DFT results

Calculations on a Ga atom (with a share of the trapped electrons; neighbours O at 1.88, 1.90, 1.98 and 2.01 Å; nearest metal In at 2.62 Å; 4.37 Å from the defect) at interstitial H (charge -1; as a hydroxyl; nearest metals Ga at 2.2 Å, In at 2.5 Å, Zn at 2.6 Å, Ga at 2.7 Å and Ga at 2.8 Å) in amorphous InGaZnO4 (cooled at 3 K/ps) with r²SCAN ΔSCF (remark: not checked against measurements; a learned potential made the glass; it may ionize in a larger cell; metals trap two of the electrons, and in HSE06 such forms are almost never as stable as charge +1; includes a lasting rearrangement of the glass; without the cell's charged background, about 0.2 eV higher per unit of positive charge) yield a Ga 2p core-level binding energy shift relative to the Ga average in the defect-free film of -0.21 eV.